According to AM05, Ta2W3Mo2 (space group R-3m) (+2% biaxial strain in the (0001) plane) has a calculated band gap Eg of 0.00 eV.